{"compound": "Ge2InSbTe5", "space_group": "P3m1", "system": "Bi substituting for Te (site 2 of 5), 20% Bi", "method": "rev-vdW-DF2", "length of lattice vector a [Å]": 4.267, "lattice parameter c [Å]": 16.97, "average distance from the impurity site to the 3 nearest atoms [Å]": 2.796, "relative change in volume per atom [%]": -0.206}
{"compound": "zinc-blende GaN", "system": "(110) surface plane, 7.9 Å slab", "method": "PBEsol+D3(BJ)", "remark": "doubtful: it includes the strain energy of another functional's geometry", "γ_surf [J m⁻²]": 2.48}